Computed values

YNiSi (space group Pnma), r²SCAN geometry, b < a < c setting
functional: r²SCAN + spin-orbit coupling
average Fermi velocity: 3.87 ×10⁵ m/s

Sc₄Ru₇Ge₆ (space group Im-3m), DFT-r2SCAN optimised crystal structure
functional: LAK
average Fermi velocity: 2.58 ×10⁵ m/s

YMgGa (space group P-62m), r2SCAN structure
functional: r2SCAN meta-GGA
average Fermi velocity: 4.52 ×10⁵ m/s

Lu₂CoGa₈ (space group P4/mmm), DFT-r2SCAN optimised crystal structure
functional: r²SCAN + spin-orbit coupling
average Fermi velocity: 7.72 ×10⁵ m/s

Sr₂Pd₂Al (space group Fdd2), r2SCAN-optimized geometry with lattice parameters c < a < b
functional: HSE06 hybrid DFT
average Fermi velocity: 4.16 ×10⁵ m/s

La₂Sn₅ (space group Cmmm), crystal structure from r2SCAN, cell edges a, c, b in order of increasing length
functional: r²SCAN + spin-orbit coupling
average Fermi velocity: 5.61 ×10⁵ m/s

Sc₃SnB (space group Pm-3m), DFT-r2SCAN optimised crystal structure
functional: GGA-PBEsol
average Fermi velocity: 2.82 ×10⁵ m/s

K₂Au₃ (space group Immm), r2SCAN-relaxed structure, a < b < c
functional: r²SCAN + spin-orbit coupling
average Fermi velocity: 9.77 ×10⁵ m/s

Na3Hg2 (space group P42/mnm), r2SCAN structure
functional: HSE06 hybrid DFT
average Fermi velocity: 7.02 ×10⁵ m/s

γ-TiAl (space group P4/mmm), DFT-r2SCAN optimised crystal structure
functional: HSE06 hybrid DFT
average Fermi velocity: 5.87 ×10⁵ m/s

buckhornite (Pb₂BiAuTe₂S₃), crystal structure from r2SCAN, cell edges a, c, b in order of increasing length
functional: r²SCAN + spin-orbit coupling
remark: without dispersion, so weakly bound layers or chains may lie too far apart
average Fermi velocity: 7.97 ×10⁵ m/s

NbNiP₂ (space group Pnma), r²SCAN geometry, b < a < c setting
functional: HSE06 hybrid DFT
average Fermi velocity: 5.04 ×10⁵ m/s

MgRh₆As₄ (space group P-6m2), DFT-r2SCAN optimised crystal structure
functional: r²SCAN + spin-orbit coupling
average Fermi velocity: 3.18 ×10⁵ m/s

KAg₂ (space group P6₃/mmc), DFT-r2SCAN optimised crystal structure
functional: r2SCAN meta-GGA
average Fermi velocity: 8.95 ×10⁵ m/s

MgNi₆Si₆ (space group P6/mmm), DFT-r2SCAN optimised crystal structure
functional: r2SCAN meta-GGA
average Fermi velocity: 5.07 ×10⁵ m/s

Rh₂Ga₉ (space group P2₁/c), r²SCAN geometry, b < a < c setting
functional: GGA-PBEsol
average Fermi velocity: 5.63 ×10⁵ m/s